Computed values

Calculations on copper incorporated on the iron sublattice (CuFe) (site 2 of 2) in Ni15Fe4Mn (P4/mmm) (dopant: Cu, 25%) with GGA-PBEsol yield a density of states within about 0.4 eV of the Fermi level of 0.910 states/eV per atom, a spin polarisation near the Fermi level of -38.56 %, a net spin moment of the cell of 20.46 μB and a largest spin moment on one atom of 3.192 μB.
Calculations on GaTi3Zr3Sb2 (P-62m) with WC yield a density of states within about 0.4 eV of the Fermi level of 0.627 states/eV per atom.
Calculations on a neutral vacant germanium site (VGe) in tetragonal germanium phosphide (32 atoms per supercell) with optB88-vdW yield a density of states within about 0.4 eV of the Fermi level of 0.268 states/eV per atom.
Calculations on calcium incorporated on the magnesium sublattice (CaMg) in Bi2FeMgO6 (R3) (1-in-4 replacement) with r²SCAN+rVV10 yield a density of states within about 0.4 eV of the Fermi level of 0.113 states/eV per atom, a spin polarisation near the Fermi level of 91.65 %, a net spin moment of the cell of 16 μB and a largest spin moment on one atom of 3.455 μB.
With HSEsol, we obtain for indium incorporated on the silicon sublattice (InSi) (site 3 of 5) in Ta3Si5C8 (Pm) (1-in-10 replacement) a density of states within about 0.4 eV of the Fermi level of 0.268 states/eV per atom.
With r²SCAN+rVV10, we obtain for SnPdF6 (P-31c) a density of states within about 0.4 eV of the Fermi level of 0.636 states/eV per atom.
With r²SCAN, we obtain for arsenic incorporated on the gallium sublattice (AsGa) in MAX-phase GaTi2C (1-in-8 replacement) a density of states within about 0.4 eV of the Fermi level of 0.340 states/eV per atom.
Calculations on arsenic incorporated on the germanium sublattice (AsGe) in Cu2Sb-type manganese aluminum germanide (1-in-8 replacement) with r²SCAN yield a density of states within about 0.4 eV of the Fermi level of 0.362 states/eV per atom, a spin polarisation near the Fermi level of 27.43 %, a net spin moment of the cell of 20.34 μB and a largest spin moment on one atom of 2.878 μB.
Calculations on full-Heusler Fe2MnSi with GGA-PBEsol yield a density of states within about 0.4 eV of the Fermi level of 0.817 states/eV per atom, a spin polarisation near the Fermi level of 84.45 %, a shear modulus (Hill average) of 75.40 GPa, a Young's modulus (Hill average) of 206.6 GPa, an elastic constant C11 of 284.5 GPa and an elastic constant C12 of 254.7 GPa.
Calculations on lead incorporated on the magnesium sublattice (PbMg) in antiperovskite Co3MgC (1-in-8 replacement) with r²SCAN (remark: doubtful) yield a density of states within about 0.4 eV of the Fermi level of 0.795 states/eV per atom and a net spin moment of the cell of 22.8 μB.
Calculations on BiZn2Au10 (P-1) with mBEEF yield a density of states within about 0.4 eV of the Fermi level of 0.330 states/eV per atom.
With HSE, we obtain for gallium incorporated on the iron sublattice (GaFe) in L12 Fe3Ge (1-in-24 replacement) a density of states within about 0.4 eV of the Fermi level of 0.281 states/eV per atom, a spin polarisation near the Fermi level of -22.77 %, a net spin moment of the cell of 65.42 μB and a largest spin moment on one atom of 3.033 μB.
With GGA-PBEsol, we obtain for a neutral vacant zinc site (VZn) (8-fold site) in Zn4YSr3 (P4/mmm) (32 atoms per supercell) a density of states within about 0.4 eV of the Fermi level of 0.707 states/eV per atom.
Calculations on a neutral vacant titanium site (VTi) in dititanium nitride (Ti2N) (P-3m1) (27 atoms per supercell) with r²SCAN+rVV10 yield a density of states within about 0.4 eV of the Fermi level of 0.724 states/eV per atom.
With r²SCAN, we obtain for selenium incorporated on the arsenic sublattice (SeAs) in In2PAs (P4/mmm) (1-in-8 replacement) a density of states within about 0.4 eV of the Fermi level of 0.444 states/eV per atom.
Calculations on neutral gallium on the lanthanum site (GaLa) in Ga2Sc2La (I4/mmm) (25 atoms per supercell) with BEEF-vdW yield a density of states within about 0.4 eV of the Fermi level of 1.141 states/eV per atom.
Calculations on a neutral zirconium interstitial (Zr_{i}) in TiZrCSe (P-6m2) (32 atoms per supercell) with HSE yield a density of states within about 0.4 eV of the Fermi level of 0.310 states/eV per atom.
With r²SCAN, we obtain for Ni7V (P-6m2) a density of states within about 0.4 eV of the Fermi level of 1.542 states/eV per atom.
With r²SCAN+rVV10, we obtain for a neutral Au vacancy in PdNiAuIn (Pmmm) (32-atom cell) a density of states within about 0.4 eV of the Fermi level of 0.483 states/eV per atom.
With r²SCAN, we obtain for antiperovskite InSc3N a density of states within about 0.4 eV of the Fermi level of 0.459 states/eV per atom.
Calculations on a neutral Ge vacancy (next to 3 Ge and 1 Si) in Ge3Si2C (P3m1) (24-atom cell) with r²SCAN (remark: doubtful) yield a density of states within about 0.4 eV of the Fermi level of 0.239 states/eV per atom.
With r²SCAN, we obtain for In2Pd4Ca (I4/mcm) a density of states within about 0.4 eV of the Fermi level of 0.411 states/eV per atom.
Calculations on Ta9Pd25Si2 (Immm) (middle pair) with HSE yield a density of states within about 0.4 eV of the Fermi level of 0.313 states/eV per atom.
With GGA-PBEsol, we obtain for lithium incorporated on the zinc sublattice (LiZn) in CsCl-type ZnYb (1-in-16 replacement) (remark: doubtful) a density of states within about 0.4 eV of the Fermi level of 4.653 states/eV per atom.
Calculations on BiY2O2 (I4/mmm) with r²SCAN+SOC yield a density of states within about 0.4 eV of the Fermi level of 0.128 states/eV per atom.
With MS-PBEl, we obtain for a neutral vacant sulfur site (VS) (site 5 of 5) in W3TaS5Se3 (Cm) (24 atoms per supercell) a density of states within about 0.4 eV of the Fermi level of 0.339 states/eV per atom.
Calculations on platinum incorporated on the nickel sublattice (PtNi) (6-fold site) in Ni2PdCoSi4 (Pm) (dopant: Pt, 25%) with mBEEF yield a density of states within about 0.4 eV of the Fermi level of 0.265 states/eV per atom.
With r²SCAN-L, we obtain for PtCo5Fe6 (P-3m1) a density of states within about 0.4 eV of the Fermi level of 0.793 states/eV per atom, a spin polarisation near the Fermi level of -67.44 % and a largest spin moment on one atom of 2.895 μB.
Calculations on CuSrSi2 (P21/m) with HSE12s yield a density of states within about 0.4 eV of the Fermi level of 0.276 states/eV per atom.
Calculations on La8As3PS4 (R-3m) with HSE yield a density of states within about 0.4 eV of the Fermi level of 0.313 states/eV per atom.
Calculations on a neutral vacant sulfur site (VS) (site 3 of 7) in Mo3TiS7Se (Pm) (24 atoms per supercell) with TM yield a density of states within about 0.4 eV of the Fermi level of 0.229 states/eV per atom.
With HSE, we obtain for Ti3VS8 (Immm) a density of states within about 0.4 eV of the Fermi level of 0.103 states/eV per atom, a spin polarisation near the Fermi level of 66.02 % and a largest spin moment on one atom of 1.173 μB.